DFT results

## amorphous oxide with a metal composition of In:Ga:Zn = 3:1:1, O atom (neighbours In at 2.09 Å (which has 5 O), In at 2.17 Å (5 O), In at 2.19 Å (5 O); 2.44 Å from the defect) at an O vacancy (charge +2; the missing O was bonded to 4 In; nearest metals In at 2.3 Å, In at 2.4 Å, In at 2.5 Å, In at 2.6 Å and In at 3.6 Å)
DFT-r2SCAN results
remark: such values missed their lab check; a learned potential made the glass
oxygen-17 quadrupolar coupling C_Q: 6.85 MHz
electric field gradient asymmetry parameter: 0.11

## gas-phase ligand exchange Ni(CH2CHCH2)Cp + Zn(C2H5)2 → Ni(C2H5)Cp + Zn(CH2CHCH2)(C2H5)
transition-state theory with Eckart tunneling on PBE0-D3(BJ)//ωB97X-D3(BJ) results
remark: not checked against measurements
log10(k$_∞$/cm³ molecule⁻¹ s⁻¹) at 100 °C: -22.4
log10(k$_∞$/cm³ molecule⁻¹ s⁻¹) at 200 °C: -19.5
log10(k$_∞$/cm³ molecule⁻¹ s⁻¹) at 300 °C: -17.8
log10(k$_∞$/cm³ molecule⁻¹ s⁻¹) at 400 °C: -17.3

## gadolinium-doped Al$_{0.83}$Sc$_{0.17}$N, hexagonal BN-like polymorph with planarity enforced, 2.08% cation-site doping, fully relaxed Al$_{39}$Sc$_8$GdN$_{48}$ supercell, one special quasi-random structure
DFT-r2SCAN results
remark: not checked against measurements
energy relative to the wurtzite phase: 163.4 meV per formula unit

## CFCl$_2$⁺ + F + 2e⁻ channel in electron ionization of gaseous CF$_2$Cl$_2$
r2SCAN-D4//ωB97X-D3(BJ) results
thermodynamic threshold energy at 0 K: 12.97 eV